{"formula": "Cu", "sg": "Fm-3m", "case": "Ni-N pair (Ni on Cu's site and interstitial N), 108-site supercell, 3.14 Å apart, sharing 3 host neighbours, N beside 6 Cu", "xc": "r²SCAN", "remark": "not checked against measurements", "binding energy Eb (positive values indicate an attractive interaction) [eV]": -0.066}
{"formula": "thermal ALD of MoSi2 on Si-terminated hexagonal MoSi2(10-11) from Mo(N(CH3)2)4, then SiH3Cl", "case": "doses: 10 Pa for 2 s then 100 Pa for 10 s, with 5 s purges", "xc": "a mean-field microkinetic model on RPBE//rev-vdW-DF2 (worse than guessing on published processes)", "remark": "this model missed its lab check; growth from the precursor alone may be false; the model has no sink for the precursor's carbon, so any that stays limits growth; saturation is unsure, as dense layers rebuild the surface; no growth of MoSi2; that may be false, as this functional puts deposition too far uphill", "net Mo GPC at 400 °C [atoms/nm²]": 0.00, "net Si GPC at 400 °C [atoms/nm²]": 0.00}
{"formula": "h-BN", "sg": "P63/mmc", "case": "O on N's site next to a vacancy of B, at the measured lattice, charge -1, C2v symmetry, atom: the defect's O, with 2 B as neighbours", "xc": "RPBE", "ωE (stiffest axis, all other atoms clamped) [cm-1]": 973}
{"formula": "gas-phase ion-pair formation e⁻ + SeMe(OSiMe3) → SeMe⁻ + OSiMe3⁺ (rearranged) + e⁻", "xc": "r2SCAN-D4//ωB97X-D3(BJ)", "remark": "not checked against measurements", "thermochemical threshold at 0 K [eV]": 7.10}